DFT results

MgSb2Te4 (space group C2/m, monoclinic) | r2SCAN+rVV10 | formation energy -0.37 eV/atom
BaCaPd (100) (space group P4/nmm, tetragonal) | r²SCAN | surface energy 0.42 J/m2
Si: the Si(001) surface with 1 Cl, 1 P, 1 Si and 2 H added, structure 748ef0 | r²SCAN | energy from the start -4.54 eV
CsAgCu2S2 (space group C2/m) | r2SCAN+rVV10 | magnetic moment 0.00 μB/atom
CuGaSe2 with 10% CuInSe2, doped with 10^15.7 cm⁻³ Zn, grown at 580 °C with anion share 1 and copper share 0.8 and 10^0 bar of hydrogen, annealed at 350 °C | VASP (PBEsol with hybrid band edges) | log10 of the holes per cm³ 17.95 | log10 of the compensating charge per cm³ 20.03 | supersaturation -1.04 eV
BaCu2Te2 (space group Pnma) | r2SCAN+rVV10 | calculated band gap 0.74 eV
Rb2Sn2O3 (space group Cmcm) | r2SCAN with spin-orbit coupling | spin splitting at the valence edge in r2SCAN 0.000 meV | Rashba coefficient of the valence edge in r2SCAN 0.00 eV Å | spin splitting at the conduction edge in r2SCAN 0.000 meV | Rashba coefficient of the conduction edge in r2SCAN 0.00 eV Å | valley splitting of the valence edge in r2SCAN 0.000 meV
Si with 25% Ge, doped with 10^19.5 cm⁻³ Ga, grown at 900 °C | Our DFT code (r2SCAN) (remark: an upper limit) | log10 of the compensating charge per cm³ 12
ScRhV2O8 (space group C2/m), N on O's site | r2SCAN, against HSE06's band edges | defect's donor level, below the conduction-band bottom 2.32 eV | defect's acceptor level, above the valence-band top 1.38 eV | defect's deepest level, from the nearer band edge 1.38 eV
MgH2F4 (001) (space group Pnnm, orthorhombic) | r2SCAN+rVV10 | surface energy 0.45 J/m2
ClV⁺ in 3C-SiC at (+2, +2, +2)% strain, 2.7% ¹³C and 7% ²⁹Si | VASP (PBE) and PyCCE | contact coupling a of ¹³C at C1 31.7 MHz | nuclear memories per centre 0.974 | Ramsey time T2* 1.05 µs | Hahn-echo time T2 1.02 ms
CsRh2BiSb (space group I4mm, tetragonal) | GGA-PBE | volume 29.4 Å³/atom
NpO3 (space group I4/mcm, tetragonal) | r²SCAN | lead of parallel spins over the best other order -22 meV per magnetic atom
NaVN2 (space group R-3m, rhombohedral) | r²SCAN | density 4.16 g/cm³ | energy above competing phases 172 meV/atom | cohesive energy 4.57 eV/atom | states at Fermi level 0.01 per eV per atom
Ir2RuSi (space group I4/mcm, tetragonal) | r²SCAN | volume 13.6 Å³/atom
NaCl-type LaBi | r2SCAN+rVV10 | magnetic moment 0.00 μB/atom
Ta2N3 (space group P-4m2, tetragonal), neutral nitrogen vacancy, N-rich chemical potentials | r²SCAN | formation energy 2.30 eV
TlLaS2 (space group R-3m, rhombohedral) | r2SCAN+rVV10 | density 5.86 g/cm³ | energy above competing phases 8 meV/atom | cohesive energy 4.92 eV/atom
NaTaF6 (01-12) (space group R-3, rhombohedral) | r2SCAN+rVV10 | surface energy 0.23 J/m2
Pb2SeCl2 (space group P-3m1, trigonal) | r2SCAN+rVV10 | volume 29.4 Å³/atom
RhIr4CuIn2B2 (space group P4/mbm, tetragonal) | r2SCAN, with faces that a learned potential relaxed and DFT didn't | formation energy of a 5 nm particle, from slabs that a learned potential relaxed and DFT didn't 0.009 eV per atom
MgGeS3 (space group Cc, monoclinic) | r²SCAN | magnetic moment 0.00 μB/atom
PaPt2In (space group Fm-3m, cubic) | r²SCAN | formation energy -0.86 eV/atom
BaSiN2 (space group Cmce, orthorhombic) | r²SCAN | density 5.27 g/cm³ | energy above competing phases -133 meV/atom | cohesive energy 5.44 eV/atom